First-principles data

Within HSE06, wurtzite Ga0.75Sc0.25N doped with O (6.25% of anion sites), charge-compensated by cation vacancies (2.08% of cation sites) (fully relaxed Ga35Sc12N45O3 supercell, one special quasi-random structure) (remark: not checked against measurements) is found to have a thickness-extensional coupling factor squared, k_t² of 7.1 %.
Li and P co-doped wurtzite GaN (4.17% and 4.17% of cation sites, respectively) (fully relaxed Ga44Li2P2N48 supercell, one special quasi-random structure) was studied in LDA (remark: not checked against measurements), where its thickness-extensional coupling factor squared, k_t² equals 1.6 %.
wurtzite Al0.75Sc0.25N doped with O (6.25% of anion sites), charge-compensated by cation vacancies (2.08% of cation sites) ((0001) epitaxial film, -3% biaxial strain, alloy modeled by one Al35Sc12N45O3 SQS) was studied in LDA (remark: the same calculation in r2SCAN+rVV10 missed its lab check), where its thickness-extensional coupling factor squared, k_t² equals 6.7 %.
Within PBEsol, wurtzite Al0.75Sc0.25N with La on 4.17% of the cation sites (stress-free, one quasi-random Al34Sc12La2N48 cell) (remark: the same calculation in r2SCAN+rVV10 missed its lab check) is found to have a thickness-extensional coupling factor squared, k_t² of 14.7 %.
Within r2SCAN+rVV10, w-ZnO with 4.17% Hf and 4.17% compensating vacancies on the cation sublattice (fully relaxed Zn44Hf2O48 supercell, one special quasi-random structure) (remark: not checked against measurements) is found to have a thickness-extensional coupling factor squared, k_t² of 8.9 %.
Within LDA, wurtzite ZnO with Na on 4.17% of the cation sites and In on 4.17% of the cation sites (stress-free, one quasi-random Zn44Na2In2O48 cell) (remark: not checked against measurements) is found to have a thickness-extensional coupling factor squared, k_t² of 9.0 %.
Y-doped wurtzite AlN with Y on 8.33% of cation sites (fully relaxed Al44Y4N48 supercell, one special quasi-random structure) was studied in LDA (remark: the same calculation in r2SCAN+rVV10 missed its lab check), where its thickness-extensional coupling factor squared, k_t² equals 10.5 %.
Within r2SCAN+rVV10, wurtzite Al0.67Sc0.33N with B on 16.7% of the cation sites ((0001) film at -1% biaxial strain, one quasi-random Al24Sc16B8N48 cell) (remark: this method missed its lab check) is found to have a thickness-extensional coupling factor squared, k_t² of 12.5 %.
Within HSE06, wurtzite ZnO with Li on 4.17% of the cation sites and In on 4.17% of the cation sites (stress-free, one quasi-random Zn44Li2In2O48 cell) (remark: not checked against measurements) is found to have a thickness-extensional coupling factor squared, k_t² of 8.3 %.
Within r²SCAN, Zn and Ta co-doped wurtzite GaN (16.7% and 8.33% of cation sites, respectively) (fully relaxed Ga36Zn8Ta4N48 supercell, one special quasi-random structure) (remark: not checked against measurements) is found to have a thickness-extensional coupling factor squared, k_t² of 1.9 %.
wurtzite ZnO with Be on 8.33% of the cation sites ((0001) film at -3% biaxial strain, one quasi-random Zn44Be4O48 cell) was studied in LDA (remark: not checked against measurements), where its thickness-extensional coupling factor squared, k_t² equals 3.5 %.
wurtzite AlN with Mg on 16.7% of the cation sites and Si on 16.7% of the cation sites (stress-free, one quasi-random Al32Mg8Si8N48 cell) was studied in PBEsol (remark: the same calculation in r2SCAN+rVV10 missed its lab check), where its thickness-extensional coupling factor squared, k_t² equals 7.4 %.
Gd-doped wurtzite AlN with Gd on 33.3% of cation sites ((0001) epitaxial film, +3% biaxial strain, alloy modeled by one Al32Gd16N48 SQS) was studied in r2SCAN+rVV10 (remark: this method missed its lab check), where its thickness-extensional coupling factor squared, k_t² equals 15.4 %.
Er-doped wurtzite GaN with Er on 4.17% of cation sites (fully relaxed Ga46Er2N48 supercell, one special quasi-random structure) was studied in HSE06 (remark: not checked against measurements), where its thickness-extensional coupling factor squared, k_t² equals 2.2 %.
Zn and Hf co-doped wurtzite AlN (16.7% and 16.7% of cation sites, respectively) ((0001) epitaxial film, -1% biaxial strain, alloy modeled by one Al32Zn8Hf8N48 SQS) was studied in PBEsol (remark: the same calculation in r2SCAN+rVV10 missed its lab check), where its thickness-extensional coupling factor squared, k_t² equals 10.7 %.
w-GaN with 33.3% Sc on the cation sublattice, ordered as complete columns parallel to c (no external stress, supercell composition Ga32Sc16N48) was studied in r2SCAN+rVV10 (remark: not checked against measurements), where its thickness-extensional coupling factor squared, k_t² equals 8.2 %.
Li and Hf co-doped wurtzite GaN (2.08% and 4.17% of cation sites, respectively) (fully relaxed Ga45Hf2LiN48 supercell, one special quasi-random structure) was studied in r²SCAN (remark: not checked against measurements), where its thickness-extensional coupling factor squared, k_t² equals 2.0 %.
wurtzite AlN with Si on 2.08% of the cation sites and C on 2.08% of the anion sites (stress-free, one quasi-random Al47SiCN47 cell) was studied in LDA (remark: the same calculation in r2SCAN+rVV10 missed its lab check), where its thickness-extensional coupling factor squared, k_t² equals 7.9 %.
w-AlN with 6.25% Si and 2.08% compensating vacancies on the cation sublattice ((0001) epitaxial film, +1% biaxial strain, alloy modeled by one Al44Si3N48 SQS) was studied in LDA (remark: the same calculation in r2SCAN+rVV10 missed its lab check), where its thickness-extensional coupling factor squared, k_t² equals 10.7 %.
Ca and Si co-doped wurtzite AlN (16.7% and 16.7% of cation sites, respectively) ((0001) epitaxial film, -3% biaxial strain, alloy modeled by one Al32Ca8Si8N48 SQS) was studied in LDA (remark: the same calculation in r2SCAN+rVV10 missed its lab check; functionals disagree widely), where its thickness-extensional coupling factor squared, k_t² equals 1.8 %.
wurtzite AlN with La on 8.33% of the cation sites ((0001) film at -3% biaxial strain, one quasi-random Al44La4N48 cell) was studied in PBEsol (remark: the same calculation in r2SCAN+rVV10 missed its lab check), where its thickness-extensional coupling factor squared, k_t² equals 3.0 %.
Within r2SCAN+rVV10, In-doped wurtzite AlN with In on 25% of cation sites (fully relaxed Al36In12N48 supercell, one special quasi-random structure) (remark: this method missed its lab check) is found to have a thickness-extensional coupling factor squared, k_t² of 5.6 %.
Within PBEsol, Mg and Hf co-doped wurtzite AlN (4.17% and 4.17% of cation sites, respectively) (fully relaxed Al44Mg2Hf2N48 supercell, one special quasi-random structure) (remark: the same calculation in r2SCAN+rVV10 missed its lab check) is found to have a thickness-extensional coupling factor squared, k_t² of 9.8 %.
Mg and W co-doped wurtzite GaN (25% and 8.33% of cation sites, respectively) (fully relaxed Ga32Mg12W4N48 supercell, one special quasi-random structure) was studied in PBEsol (remark: not checked against measurements), where its thickness-extensional coupling factor squared, k_t² equals 3.2 %.